Computed values

With DFT-LDA, we obtain for MnBSn [P2_1/m] a D(E) averaged from about 0.2 eV below to about 0.2 eV above EF of 0.589 states/eV per atom.
Calculations on Cd2HgS2Te [Cm] with r2SCAN meta-GGA yield a calculated smallest direct gap of 0.448 eV.
Calculations on MgCa4SrS6 [C2/m] with HSE06 hybrid DFT yield a volume per atom of 23 Å³ per atom.
With HSE06 hybrid DFT, we obtain for Zn3Sn4GeO8 [Pm] (at 3 GPa) a calculated smallest direct gap of 1.215 eV.
With HSE06 hybrid DFT, we obtain for MgCdZn4Se6 [P3m1] a volume per atom of 25 Å³ per atom.
Calculations on VNbO5 [P4/nmm] with DFT-LDA yield a calculated band gap of 1.6 eV.
Calculations on CoRh2 [C2/m] with DFT (PBEsol) yield a D(E) averaged from about 0.2 eV below to about 0.2 eV above EF of 1.402 states/eV per atom, a spin polarization near EF of 11.53 % and a maximum local spin moment of 1.855 Bohr magnetons.
Calculations on cubic lanthanum gallate with r2SCAN meta-GGA yield an optical transition energy (median) of 8.634 eV.
Calculations on InMgPd8Pt2Ge2 [I4/mmm] with DFT (PBEsol) yield a D(E) averaged from about 0.4 eV below to about 0.4 eV above EF of 0.642 states/eV per atom.
With r²SCAN+SOC, we obtain for Mo2Zr3C2N3 [R3m] (at 5 GPa) a volume per atom of 11 Å³ per atom.
With r2SCAN meta-GGA, we obtain for NiRuHfSi2 [Cccm] a crystallographic density Dx of 9.141 g/cm^3, a mean nearest-neighbour distance of 2.400 Å, a cell length a of 5.368 Å, a b of 9.511 Å, a unit cell dimension c of 5.613 Å and a ⟨dNN⟩ (Ru site, 4-fold coordination) of 2.326 Å.
Calculations on Cu4Ca3Sr [P3m1] (+2% strain applied along the [1-100] axis) with HSEsol yield a D(E) averaged from about 0.2 eV below to about 0.2 eV above EF of 0.438 states/eV per atom.